At the r2SCAN level, the Ca2InThTe4(100) surface in I4/mmm (remark: on (100), C next to Th, H to Ca and Th) shows an adsorption energy ΔE_ads of CH4 dissociated into neighboring fragments, calculated with r2SCAN of -0.63 eV. At the r2SCAN level, the TaPtGa(110) surface in F-43m (remark: on (110), nearest to Pt and Ta) shows an adsorption energy ΔE_ads of CH4 dissociated into neighboring fragments, calculated with r2SCAN of -1.68 eV. At the r2SCAN level, the IrPt4Cu9Ga2(111) surface in I4/mmm (remark: on (111), C next to Ir, H to Ir and Pt) shows an adsorption energy ΔE_ads of CH4 dissociated into neighboring fragments, calculated with r2SCAN of -0.24 eV. According to r2SCAN, the IrPd4Cu9Ga2(041) surface in Cmmm (remark: on (041), C next to Ir, H to Cu and Ir) has an adsorption energy ΔE_ads of CH4 dissociated into neighboring fragments, calculated with r2SCAN of -0.13 eV. At the r2SCAN level, the (100) surface of ZnTiN2 in Pna21 (remark: on (100), C next to Ti, H to N) shows an adsorption energy ΔE_ads of CH4 dissociated into neighboring fragments, calculated with r2SCAN of -0.82 eV. At the r2SCAN level, the ScCu4Al(100) surface in F-43m (remark: on the Sc side of (100), C next to Sc, H to Cu and Sc) shows an adsorption energy ΔE_ads of CH4 dissociated into neighboring fragments, calculated with r2SCAN of -0.35 eV. According to r2SCAN, the (0001) surface of Rh3Ge2 in P-3m1 (remark: on (0001), nearest to Rh) has an adsorption energy ΔE_ads of CH4 dissociated into neighboring fragments, calculated with r2SCAN of 0.78 eV. At the r2SCAN level, the Th3Rh3Sb4(110) surface in I-43d (remark: on (110), next to Rh and Th) shows an adsorption energy ΔE_ads of CH4 dissociated into neighboring fragments, calculated with r2SCAN of 0.43 eV. According to r2SCAN, the Mg14Rh6IrCu21(111) surface in P-1 (remark: on the IrCu20 side of (111), C next to Ir, H to Cu and Ir) has an adsorption energy ΔE_ads of CH4 dissociated into neighboring fragments, calculated with r2SCAN of -0.17 eV. According to r2SCAN, the (10-10) surface of Sc3Ti2Si3 in P63/mcm (remark: on the Sc side of (10−10), next to Sc and Ti) has an adsorption energy ΔE_ads of CH4 dissociated into neighboring fragments, calculated with r2SCAN of -0.51 eV. According to r2SCAN, the Ta2Ga5Al(100) surface in P21 (remark: on (100), C next to Ta, H to Ga and Ta) has an adsorption energy ΔE_ads of CH4 dissociated into neighboring fragments, calculated with r2SCAN of 0.25 eV. At the r2SCAN level, the (110) surface of zinc-blende InSb in F-43m (remark: on (110), C next to In, H to Sb) shows an adsorption energy ΔE_ads of CH4 dissociated into neighboring fragments, calculated with r2SCAN of 1.16 eV. At the r2SCAN level, the (111) surface of TbCu4Cd in F-43m (remark: on the Tb side of (111), C next to Tb, H to Cu) shows an adsorption energy ΔE_ads of CH4 dissociated into neighboring fragments, calculated with r2SCAN of 0.23 eV. At the r2SCAN level, the ThRh2As(10-1) surface in P21/c (remark: on (10−1), next to Rh and Th) shows an adsorption energy ΔE_ads of CH4 dissociated into neighboring fragments, calculated with r2SCAN of -0.07 eV. According to r2SCAN, the AlTa4S8(01-12) surface in R3m (remark: on the S side of (01−12), C next to Ta, H to S) has an adsorption energy ΔE_ads of CH4 dissociated into neighboring fragments, calculated with r2SCAN of 1.25 eV. According to r2SCAN, the (101) surface of Sr2NF in Pnma (remark: on (101), C next to Sr, H to N) has an adsorption energy ΔE_ads of CH4 dissociated into neighboring fragments, calculated with r2SCAN of -1.15 eV. At the r2SCAN level, the Nd6O7Se2(01-13) surface in P-3m1 (remark: on (01−13), C next to Nd, H to O) shows an adsorption energy ΔE_ads of CH4 dissociated into neighboring fragments, calculated with r2SCAN of 0.33 eV. According to r2SCAN, the Mg2ZnN2(101) surface in I4/mmm (remark: on (101), C next to Mg, H to N) has an adsorption energy ΔE_ads of CH4 dissociated into neighboring fragments, calculated with r2SCAN of 0.44 eV. At the r2SCAN level, the (001) surface of Ca2ThB6C6 in Pbam (remark: on (001), C next to Th, H to Ca and Th) shows an adsorption energy ΔE_ads of CH4 dissociated into neighboring fragments, calculated with r2SCAN of -1.39 eV.